Calculated properties

| Crystal | Symmetry | Functional | Remark | top zone-centre optical mode [cm⁻¹] |
|---|---|---|---|---|
| trigonal Al3YSc2N6 | #156 | PBEsol | without LO-TO splitting | 721 |